- Sc4CSe3 (space group No. 65): HSE06 density of states N(E) averaged over approximately E_F ± 0.4 eV 0.274 states/eV per atom
- Ba5Pd2Au (space group Fmmm), neutral Pd vacancy, 32-atom cell: r2SCAN density of states N(E) averaged over approximately E_F ± 0.4 eV 0.767 states/eV per atom